Computed values

Within rev-vdW-DF2//r²SCAN+rVV10, the ligand transfer F* + BCl3 → Cl* + BFCl2, which hands Cl to a top In atom (originally bonded to 6 F; already with 2 Cl in place of as many F) on InF3(01-12) (1.17 nm² cell) (remark: not checked against measurements; other bonds change too; the product has a lower form) is found to have a ΔE_rxn (separated reactants → separated products) of -0.06 eV and a desorption energy of the volatile product of 1.03 eV. Within TASK, an interstitial H atom near the interface of an Al2O3 layer on Si(001) (0.8 Å into the Si from interface 1, the upper (001) face of Si against Al2O3, bonded to 1 O at charge +1, bonded to 1 Si at charge -1) (remark: one site in one model; one charge is only metastable; its rebonding leaves an atom further out short of a bond; its depth differs with its charge; the same calculation in HSE06 missed its lab check) is found to have a trap energy E_T − E_V for the +1/-1 transition, referenced to the Si valence band of 1.11 eV. A free-standing 0.81 nm diameter [100] nanowire of OsSi [Pm-3m] (12 atoms per repeat, as Os6Si6, 300 K, current along the wire) was studied in PBEsol + non-self-consistent spin-orbit coupling on rescaled r²SCAN geometries (remark: not checked against measurements; functionals differ widely on its moments; its moments gain little, and may vanish with more k-points), where its ballistic conductance G_b equals 3.96 G₀, its ballistic conductance normalised to cross-sectional area equals 0.592 ×10¹⁵ S/m², its (G_bal/A)/(G_bal/A)_bulk equals 1.67 and its electrical conductivity normalized to the bulk value for the same constant relaxation time equals 0.548. Within HSE06 hybrid DFT, platinum on a lattice site in carbon [Fd-3m] (charge -1, spin 3/2, about Td symmetry, nucleus: C with 4 C at 1.49 to 1.56 Å, 2.59 Å from the atom with the most spin, mean of 12 alike) is found to have a ¹³C Fermi contact term a of -1.70 MHz, an anisotropic ¹³C HFC A_aniso (A∥ = A_iso + 2A_aniso) of 0.46 MHz, a N↑ − N↓ in the atom's Voronoi cell of 0.016 electrons, a local s-channel spin population (PAW-sphere projection) of -0.001 electrons and a p-orbital spin population in the atom's PAW sphere of -0.008 electrons. conversion of surface-bound cyclo[C(CHCH2)CH(O)CHCHCH] to cyclo[C(CHCH)CH(O)CHCHCH] by O adatoms, with OH* as co-product, on Rh(100) was studied in rev-vdW-DF2, where its d_TS(C-H), breaking bond equals 1.46 Å, its TS H···O distance (bond formation) equals 1.17 Å, its rigid-slab imaginary frequency at the first-order saddle point, given as a positive number equals 1236 cm-1, its net atomic Bader charges summed over the adsorbate in the transition state equals -1.34 e and its E_ZPE(TS) − E_ZPE(IS) equals -0.21 eV. Within r²SCAN on HSE06 geometries, Ca on Al's site next to interstitial Cu in α-Al2O3 [R-3c] (charge +2, spin 1, about C1 symmetry, nucleus: Al with 6 O at 1.80 to 1.99 Å and 1 Cu at 2.27 Å, 2.27 Å from the atom with the most spin) (remark: the isotropic part lacks core polarization) is found to have an a_iso(²⁷Al) of -4.83 MHz and a ²⁷Al anisotropic hyperfine constant b (A∥ = a + 2b) of 0.67 MHz. the gas-phase oxidative addition Rh(hfac)(CO) + H2O → RhH(hfac)(OH)(CO) (hfac: hexafluoroacetylacetonate) was studied in PBE0-D3(BJ)//ωB97X-D3(BJ) (remark: the same calculation in ωB97M-V missed its lab check on activation energies), where its enthalpy of the singlet transition state relative to the separated reactants at 298 K equals 10.5 kJ mol⁻¹. Within r2SCAN meta-GGA, the complex formed by interstitial oxygen and boron replacing germanium in zinc-blende Si0.5Ge0.5 (an ordered alloy, charge -1, Cs symmetry, local vibrational mode: the 2nd highest of 11) is found to have an ω_harm of 762 cm-1, a harmonic frequency calculated in the 64-atom host supercell with one k-point of 765 cm-1, a harmonic wavenumber after ¹⁶O → ¹⁸O isotopic substitution of the defect's oxygen of 760 cm-1, a mode wavenumber in the harmonic approximation (defect B as B-10 rather than B-11) of 784 cm-1 and a harmonic vibrational frequency with silicon-30 substituted for silicon-28 at a site 1.59 Å from the defect's oxygen atom of 753 cm-1. A Zn atom (bonded to 5 O; 3.84 Å from the defect) at an O vacancy (charge 0; the missing O was bonded to 3 In and 1 Ga; nearest metals Ga at 1.7 Å, In at 1.9 Å, In at 2.4 Å, In at 2.9 Å and In at 3.5 Å) in amorphous indium gallium zinc oxide with an atomic ratio of In:Ga:Zn = 10:1:1 was studied in LAK on r²SCAN geometries (remark: such values missed their lab check; a learned potential made the glass), where its nuclear quadrupole coupling constant C_Q of ⁶⁷Zn equals 15.7 MHz. The band of the O-H stretch of weakly hydrogen-bonded OH bonded to Si (the higher in wavenumber of 2 such; 2 modes per cell) at the reacting site before the step O-H* + Si(nPr)Cl3 → O-SiCl3* + C3H8 on α-cristobalite SiO2(101) surface with 4.9 single silanol groups per nm² (1.6 nm² surface cell) was studied in rev-vdW-DF2 (remark: such values missed their lab check in r2SCAN+rVV10), where its mean harmonic wavenumber weighted by IR intensity equals 3622 cm-1. The reaction N-H* + V(NMe2)4 → N-V(NMe2)3* + HNMe2 (first ligand exchange) on β-Si3N4(0001) surface with 6.0 NH2/nm² and 6.0 NH/nm² (1.50 nm² supercell) was studied in HSE06-D3(BJ)//r²SCAN+rVV10 (remark: r2SCAN+rVV10 missed its lab check on barriers), where its activation energy from the adsorbed state equals 1.45 eV, its saddle-point energy relative to the separated reactants equals 0.76 eV and its energy barrier of the reverse surface reaction, from adsorbed products equals 0.19 eV. Within HSE06 ΔSCF, an In atom (bonded to 5 O at 2.06 to 2.19 Å; 3.3 Å from the defect's centre; 1.3 Å into the amorphous In2O3 from the interface) at an O vacancy with 2 La in place of 2 Hf beside it (charge 0; 1.6 Å into the amorphous HfO2 from the interface) in a stack of a-HfO2 on a-In2O3 (remark: atoms' shifts narrowly missed their lab check; one small model of the interface; includes a wider rearrangement of the stack) is found to have a ΔE_B(In 3d) referenced to the average line position inside the a-In2O3 layer without the defect of 0.32 eV. Within LAK ΔSCF on r²SCAN geometries, an In atom (neighbours O at 2.01, 2.13, 2.14, 2.16 and 2.23 Å; nearest metal In at 3.15 Å) in amorphous In-Ga oxide (In:Ga = 1:5) (defect-free, quenched sample 5) (remark: not checked against measurements; a learned potential made the glass) is found to have an In 3d binding energy relative to the average for indium in the defect-free film of 0.10 eV. the oxidation by aqueous H2O2 of the Si–Si bond in silicon modeled as a SiF3–SiH2OH cluster (microsolvated by 3 additional H2O, c(etchant) = 1 mol/L, oxidation in multiple steps) was studied in ωB97M-V/SMD//B3LYP-D4 (remark: this method missed its lab check), where its electronic energy of the product complex relative to the isolated reactants equals -642.6 kJ mol⁻¹. the gas-phase formation of GeCl3NHC(CH3)3 and HCl from GeCl4 and (CH3)3CNH2 by protonolysis was studied in ωB97X-D3(BJ), where its ΔS‡(298 K, 1 bar) relative to separated reactants on the singlet surface equals -174.4 J/(mol K) and its ZPE correction to the singlet barrier height measured from the isolated reactants equals 1.5 kJ mol⁻¹. An O atom (bonded to 2 In and 2 Zn; 2.86 Å from the defect) at an O vacancy with one H 3.2 Å away (charge -1; as H on metal; the missing O was bonded to 1 In, 1 Ga and 1 Zn; the metals nearest to the vacant site are In at 1.7 Å, In at 2.0 Å, In at 2.3 Å, Zn at 2.3 Å and Zn at 3.7 Å) in amorphous indium gallium zinc oxide with an atomic ratio of In:Ga:Zn = 5:1:6 was studied in HSE06 on r²SCAN geometries (remark: such values missed their lab check; a learned potential made the glass; the structure isn't a minimum in HSE06; metals trap two of the electrons, and in HSE06 such forms are almost never as stable as charge +1), where its nuclear quadrupole coupling constant C_Q of ¹⁷O equals 4.75 MHz.